Calculated properties

## CH3 adsorbed on Ru(10-15), simulation cell of 1.35 nm² in the surface plane
optB88-vdW//rev-vdW-DF2 results
remark: at best metastable in rev-vdW-DF2
average E_ads at 11.8 adsorbates/nm², negative for exothermic adsorption: -1.76 eV